Calculated properties

Crystal & Symmetry & Theory & Remark & Photon energy at which the direct absorption coefficient reaches 1 μm⁻¹ [eV] & Calculated absorption onset relative to the band gap [eV] & Photon energy at which the direct absorption coefficient reaches 10 μm⁻¹ [eV] & α$_{dir}$(589 nm) [per μm] & Ideal solar cell efficiency η (thickness L = 0.5 μm, direct absorption) [%] \\
\hline
PbFr$_2$Br$_2$Cl$_2$ & #139 & r2SCAN+rVV10 shifted to the HSE06 gap & - & 3.25 & 0.01 & 4.22 & 0.00 & 2.5 \\
Tl$_2$RbHCl$_4$ & #42 & r2SCAN+rVV10 shifted to the HSE06 gap & - & 3.65 & 0.13 & 4.49 & 0.00 & 0.7 \\
Rb2NpSi3O9 & P63/m & r2SCAN shifted to the HSE06 gap & - & 4.36 & 0.36 & 6.54 & 0.00 & 0.0 \\
Cs2IF & P4/nmm & r2SCAN+rVV10 shifted to the HSE06 gap & - & 5.20 & 0.04 & 5.54 & 0.00 & 0.0 \\
RbK2VF6 & P21/c & r2SCAN+U shifted to the HSE06 gap & - & 7.47 & 3.72 & 7.62 & 0.00 & 0.0 \\
C$_{15}$H$_{14}$N$_2$O$_2$ & #2 & r2SCAN+rVV10 shifted to the HSE06 gap & - & 4.55 & 0.13 & 4.73 & 0.00 & 0.0 \\
InMgYCl$_6$ & #163 & r2SCAN+rVV10 shifted to the HSE06 gap & - & 4.62 & 0.14 & 4.75 & 0.00 & 0.0 \\
NpB$_3$F$_{12}$ & #176 & r2SCAN shifted to the HSE06 gap & - & 4.25 & 0.00 & 7.53 & 0.00 & 0.0 \\
CoTe6O13 & P-1 & r2SCAN+U shifted to the HSE06 gap & - & 3.98 & 0.06 & 4.28 & 0.00 & 0.0 \\
CoRbCsBr$_4$ & #11 & r2SCAN+U+rVV10 shifted to the HSE06 gap & - & 4.27 & 0.06 & 4.42 & 0.00 & 0.0 \\
potassium orthogermanate & #14 & r2SCAN shifted to the HSE06 gap & - & 5.03 & 0.51 & 5.55 & 0.00 & 0.0 \\
chlorotrifluoromethane & #36 & r2SCAN+rVV10 shifted to the HSE06 gap & - & 8.50 & 0.10 & 8.78 & 0.00 & 0.0 \\
NaPbMoF6 & P-31c & r2SCAN+U shifted to the HSE06 gap & - & 4.06 & 0.22 & 6.08 & 0.00 & 0.0 \\
Pr$_2$C$_3$N$_6$ & #12 & r2SCAN shifted to the HSE06 gap & 4f levels left out & 3.67 & 0.11 & 4.54 & 0.00 & 0.6 \\
InCeCl$_4$ & #15 & r2SCAN+U shifted to the HSE06 gap & - & 4.62 & 0.55 & 6.01 & 0.00 & 0.0 \\
Li$_3$GaB$_2$O$_6$ & #2 & r2SCAN shifted to the HSE06 gap & - & 6.63 & 0.44 & 7.66 & 0.00 & 0.0 \\
ZnCe$_6$Si$_2$S$_{14}$ & #143 & r2SCAN shifted to the HSE06 gap & - & 2.85 & 0.11 & 4.39 & 0.00 & 4.8 \\
Tl2CaMnBr6 & R-3 & r2SCAN+U+rVV10 shifted to the HSE06 gap & - & 4.63 & 0.11 & 5.00 & 0.00 & 0.0 \\
C$_3$H$_{11}$NO$_7$P$_2$Zn & #2 & r2SCAN+rVV10 shifted to the HSE06 gap & - & 7.37 & 0.42 & 7.94 & 0.00 & 0.0 \\
CoKF$_4$ & #63 & r2SCAN+U shifted to the HSE06 gap & - & 4.47 & 0.10 & 5.33 & 0.00 & 0.0 \\
VNaCs$_2$O$_4$ & #11 & r2SCAN shifted to the HSE06 gap & - & 5.67 & 0.09 & 5.72 & 0.00 & 0.0 \\
K6PuO6 & R-3 & r2SCAN shifted to the HSE06 gap & - & 2.77 & 0.06 & 4.20 & 0.00 & 1.5 \\
AgIrS$_2$O$_8$ & #12 & r2SCAN shifted to the HSE06 gap & - & 3.67 & 0.04 & 4.65 & 0.00 & 0.5 \\
LiGa2SbO6 & C2/c & r2SCAN shifted to the HSE06 gap & - & 3.98 & 0.14 & 5.08 & 0.00 & 0.1 \\